{"compound": "Y₂ZrPd₃Al₃", "space_group": "Amm2, #38", "method": "r2SCAN", "elastic constant C11 [GPa]": 134, "elastic constant C12 [GPa]": 101, "elastic constant C13 [GPa]": 104, "elastic constant C22 [GPa]": 156, "elastic constant C23 [GPa]": 75.7, "elastic constant C33 [GPa]": 161}
{"compound": "TaMnFeSn", "space_group": "F4̄3m, #216", "method": "r2SCAN", "elastic constant C11 [GPa]": 218, "elastic constant C12 [GPa]": 108, "elastic constant C44 [GPa]": 106}
{"compound": "YFe6Al6", "space_group": "Immm", "method": "r2SCAN", "elastic constant C44 [GPa]": 57.2, "elastic constant C55 [GPa]": 96.9, "elastic constant C66 [GPa]": 62.0}
{"compound": "V₂O₃F₃", "space_group": "P1, #1", "method": "r²SCAN+U", "elastic constant C11 [GPa]": 87.8, "elastic constant C12 [GPa]": -32.7, "elastic constant C13 [GPa]": 22.9, "elastic constant C22 [GPa]": 85.7, "elastic constant C23 [GPa]": 30.6, "elastic constant C33 [GPa]": 146}
{"compound": "Cs₅Cd₂Tl₁₁", "space_group": "Amm2, #38", "method": "r2SCAN", "elastic constant C11 [GPa]": 33.3, "elastic constant C12 [GPa]": 5.6, "elastic constant C13 [GPa]": 7.5, "elastic constant C22 [GPa]": 25.6, "elastic constant C23 [GPa]": 8.2, "elastic constant C33 [GPa]": 19.5}
{"compound": "Mg(HSeO₃)₂·4H₂O", "space_group": "C2/c, #15", "method": "r²SCAN+rVV10", "elastic constant C46 [GPa]": 2.7}
{"compound": "CdSnGeAsP", "space_group": "P1, #1", "method": "r2SCAN", "elastic constant C45 [GPa]": -0.8, "elastic constant C46 [GPa]": 1.8, "elastic constant C56 [GPa]": 0.1}
{"compound": "Sr8AgZn2", "space_group": "C2/m", "method": "r2SCAN", "elastic constant C44 [GPa]": 12.0, "elastic constant C55 [GPa]": 6.7, "elastic constant C66 [GPa]": 13.1, "elastic constant C15 [GPa]": -2.4, "elastic constant C25 [GPa]": -0.3, "elastic constant C35 [GPa]": -0.9}